Computed values

At the r2SCAN meta-GGA level, MnCoB3 (Cmcm) (element: B) shows a mean B 1s core-level shift due to screening of -0.15 eV.